First-principles data

Formula & Case & Method & Remark & Result \\
\hline
a 6-atom Mg cluster on bare TiN(100) & lowest form found, unreacted with the surface & RPBE & the same calculation in r2SCAN+rVV10 missed its lab check; a larger cell may hold a lower, longer shape & binding energy per atom against isolated adatoms (positive if bound) 0.56 eV; energy to detach one atom as an isolated adatom 0.64 eV; energy per atom relative to the bulk metal 0.53 eV; binding energy per atom against free atoms (positive if bound) 0.80 eV; energy to split into adsorbed clusters of 4 and 2 atoms 0.71 eV; energy to split into adsorbed clusters of 3 and 3 atoms 1.03 eV \\
Y_Mo–V_Se complex in free-standing monolayer 2H-MoSe2 & - & HSE06 & such values missed their lab check & transition level above valence band (-1/-2) 1.81 eV; transition level below conduction band (-1/-2) 0.16 eV; transition level relative to the vacuum level (-1/-2) -3.91 eV \\
aqueous-phase Si–N bond breaking by H3PO4 in silicon nitride modeled by the SiF3-N(SiH3)2 cluster & microsolvated by 4 extra waters, 1 mol/L etchant, associative route & ωB97M-V/SMD//B3LYP-D4 & this method missed its lab check & Gibbs energy of the product complex relative to the separated reactants (25 °C) -11.7 kJ/mol \\
zinc-blende GaP & H_{i}-O_{P} pair, charge +1, spin 1/2, about Cs symmetry, nucleus: P with 4 Ga at 2.34 to 2.36 Å, 2.34 Å from the atom with the most spin & r²SCAN on HSE06 geometries & this charge is never the stable one; the isotropic part lacks core polarization & isotropic ³¹P hyperfine coupling a 53.7 MHz; axial ³¹P hyperfine coupling b (A∥ = a + 2b) 12.9 MHz \\
Ge dangling bond (backed by two Ge and one Si) with added OH near the interface of SiO2 on relaxed Si0.25Ge0.75(001) & in the Si0.25Ge0.75, 0.5 Å away from interface 2 & HISS & one site in one model; one charge is only metastable; a lower structure may be missing; the passivant doesn't stay bonded at the defect; the defect moves or rebonds away from this site; its rebonding leaves an atom further out short of a bond; its depth differs with its charge; the same calculation in HSE06 missed its lab check & transition level above valence band of Si0.25Ge0.75 (0/-1) 1.65 eV \\
α-GaN & S_{N}-Mn_{Ga} pair, energetically preferred configuration in each charge state & HSE06 & the pair may not be bound; not checked against measurements & lowest principal value of the elastic dipole (positive if it expands the crystal) (charge +2, Fermi level at the valence band top) 9.2 eV; middle principal value of the elastic dipole (positive if it expands the crystal) (charge +2, Fermi level at the valence band top) 15.0 eV; highest principal value of the elastic dipole (positive if it expands the crystal) (charge +2, Fermi level at the valence band top) 21.8 eV \\
gaseous RuO(CH2CHCHCH2)(CO)2 & - & ωB97M-V//ωB97X-D3(BJ) & - & energy of the triplet relative to the singlet 9.6 kJ/mol \\
product-complex minimum on the gas-phase potential energy surface for the protolysis Si(NH2)3(OCH3) + NH3 → Si(NH2)4 + CH3OH & 2S+1 = 1 & ωB97X-D3(BJ) & - & entropy at 298 K and 1 bar relative to the separated reactants -143.7 J/(mol K); total Hirshfeld charge on the first reactant's atoms -0.06 e \\
rock-salt MgO & H_{i}-Ti_{Mg} pair, energetically preferred configuration in each charge state & r2SCAN & not checked against measurements & relaxation volume (charge +1, Fermi level at the valence band top) 5.8 Å³; relaxation volume (charge +1, Fermi level at the conduction band bottom) 15.6 Å³; slope of the formation energy with tensile biaxial strain in the (001) plane (charge +1, Fermi level at the valence band top) -84 meV/%; slope of the formation energy with tensile strain under uniaxial stress along [110] (charge +1, Fermi level at the valence band top, minimum over orientations) -55 meV/%; slope of the formation energy with tensile strain under uniaxial stress along [110] (charge +1, Fermi level at the valence band top, maximum over orientations) -25 meV/% \\
aqueous-phase scission of the silicon–oxygen bond in Si(OH)3-OSiH3 (a molecular model for SiO2) by H3PO4 & microsolvated by 2 extra waters, 1 mol/L etchant, associative route & r²SCAN-D4/SMD//B3LYP-D4 & this method missed its lab check & Gibbs energy of the reactant complex relative to the separated reactants (25 °C) 11.5 kJ/mol; Gibbs energy of the first intermediate relative to the separated reactants (adduct, 25 °C) 30.3 kJ/mol; Gibbs energy of the second transition state relative to the separated reactants (H transfer, 25 °C) 57.1 kJ/mol; Gibbs energy of the third transition state relative to the separated reactants (Si-O breaks, 25 °C) 60.5 kJ/mol; Gibbs energy of the product complex relative to the separated reactants (25 °C) 15.4 kJ/mol \\
the gas-phase silylation W((CH3)3CN)2(N(CH3)2)2 + SiH4 → W((CH3)3CN)2(N(CH3)2)(SiH3) + HN(CH3)2 & - & r²SCAN-D4//ωB97X-D3(BJ) & not checked against measurements & activation enthalpy at 298 K (from separated reactants, singlet path) 123.7 kJ/mol \\
amorphous multicomponent oxide with In, Ga and Zn cations in a mole ratio of 3:1:1 & O atom (neighbours Zn at 1.91 Å (which has 4 O), Zn at 1.97 Å (3 O), In at 2.04 Å (4 O); 2.39 Å from the defect) at an O vacancy (charge 0; the missing O was bonded to 2 In and 2 Zn; nearest metals Zn at 1.6 Å, Zn at 1.8 Å, In at 1.8 Å, In at 2.5 Å and Zn at 3.7 Å) & LAK ΔSCF on r²SCAN geometries & not checked against measurements; a learned potential made the glass & core-level O 1s binding-energy shift (relative to its element's mean in the defect-free film) -0.45 eV \\